Computed values

YAgCuGa (F-43m) by GGA-PBEsol -> N(E) within ~0.2 eV of E_F 0.330 states/eV per atom, mean carrier speed at the Fermi energy 7.127 10⁵ m/s, Voigt–Reuss–Hill shear modulus 8.41 GPa, Young's modulus (Voigt–Reuss–Hill average) 24.52 GPa, c11 116.2 GPa, c12 86.86 GPa
In3Al2Sb4As (Imm2) by B3PW91 -> theoretical bandgap energy 1.09 eV
CuTa3Nb2Ru6 (P4mm) by SevenNet-l3i5 (machine-learned potential) -> min. optical phonon freq. at Γ (imag. as negative) -77.84 cm-1
CoMn (P3m1), +2.4% biaxial strain in the (10-10) plane by r2SCAN-L -> N(E) within ~0.2 eV of E_F 1.139 states/eV per atom, mean carrier speed at the Fermi energy 2.708 10⁵ m/s, electron spin polarization in an energy window around E_F -19.82 %, maximum local spin moment 1.570 μ_B